[GGA-PBEsol] YRhC in P42/mmc: lowest zone-centre optic mode frequency (negative when imaginary) = 76.43 1/cm
[GGA-PBEsol] Nb2Rh in No. 69: lowest zone-centre optic mode frequency (negative when imaginary) = 105.1 1/cm
[SevenNet-0 (machine-learned potential)] Al3CuNi4 in No. 47: lowest zone-centre optic mode frequency (negative when imaginary) = 70.39 1/cm
[GGA-PBEsol] SnSiO4 in Pmmm: lowest zone-centre optic mode frequency (negative when imaginary) = -191.8 1/cm, orientationally averaged electronic relative permittivity ε_r,∞ = 4.084, zero-frequency electronic refractive index (directional average) = 2.021
[GGA-PBEsol] Co4Ni2Pd3 in No. 12: lowest zone-centre optic mode frequency (negative when imaginary) = 136.0 1/cm
[EAM (force field)] Au3Cu2 in No. 166: lowest zone-centre optic mode frequency (negative when imaginary) = 37.11 1/cm
[optB88-vdW] CoPtSi2Sr2 in No. 115 (remark: doubtful: it relaxed to a cell whose proportions differ from the given one's by over 8%): lowest zone-centre optic mode frequency (negative when imaginary) = 100.2 1/cm
[MACE-MPA-0 (machine-learned potential)] Al2CCd in No. 194: lowest zone-centre optic mode frequency (negative when imaginary) = 37.59 1/cm
[PET-MAD-S 1.6 (machine-learned potential)] AsBa4Se3 in No. 221: lowest zone-centre optic mode frequency (negative when imaginary) = 58.30 1/cm
[GGA-PBEsol] Li3TaS3Te in R3m: lowest zone-centre optic mode frequency (negative when imaginary) = 52.85 1/cm, orientationally averaged electronic relative permittivity ε_r,∞ = 3.507, zero-frequency electronic refractive index (directional average) = 1.873, signed birefringence (n_ε − n_ω) = 0.089
[GGA-PBEsol] La2Sn3Zn5 in No. 115: lowest zone-centre optic mode frequency (negative when imaginary) = -34.24 1/cm
[PET-OMat-S (machine-learned potential)] AgEuPt4 in No. 216 (remark: not the ground state): lowest zone-centre optic mode frequency (negative when imaginary) = 46.54 1/cm
[GGA-PBEsol] AgRu5W4 in No. 12: lowest zone-centre optic mode frequency (negative when imaginary) = 76.42 1/cm
[PET-OMat-S (machine-learned potential)] Mo4NbTa3 in No. 123: lowest zone-centre optic mode frequency (negative when imaginary) = 101.9 1/cm
[r²SCAN] B2NSb, two-dimensional crystal, +1.5% biaxial strain in its plane: lowest zone-centre optic mode frequency (negative when imaginary) = 135.8 1/cm
[MACE-MPA-0 (machine-learned potential)] FLaNb2NiO7 in No. 123: lowest zone-centre optic mode frequency (negative when imaginary) = -217.2 1/cm
[GGA-PBEsol] plutonium in No. 70, +1.2% biaxial strain in the (010) plane: lowest zone-centre optic mode frequency (negative when imaginary) = 141.2 1/cm
[PET-OMAD-S (machine-learned potential)] Br6CaSbTl in No. 149: lowest zone-centre optic mode frequency (negative when imaginary) = 18.78 1/cm
[EAM (force field)] Fe3PtPd2Ni2 in Amm2: lowest zone-centre optic mode frequency (negative when imaginary) = 73.35 1/cm
[rVV10] ZrSHCl in R3m: lowest zone-centre optic mode frequency (negative when imaginary) = 176.2 1/cm
[rev-vdW-DF2] Au2N2C2SO in Pm: lowest zone-centre optic mode frequency (negative when imaginary) = 45.79 1/cm
[GGA-PBEsol] HgIr2Mo in No. 123: lowest zone-centre optic mode frequency (negative when imaginary) = 69.45 1/cm
[GGA-PBEsol] Co4IrTa in No. 216: lowest zone-centre optic mode frequency (negative when imaginary) = 104.6 1/cm
[PET-OMat-S (machine-learned potential)] Mn2NiO6Ti in No. 146: lowest zone-centre optic mode frequency (negative when imaginary) = 158.5 1/cm